First-principles data

Formula, Case, Theory, Mixing energy relative to isostructural Sb2Se3 and Sb2Te3 sheets [meV per atom]
Sb4SeTe5, nanosheet, PET-OMat-S+D3(BJ) (machine-learned potential), -3.683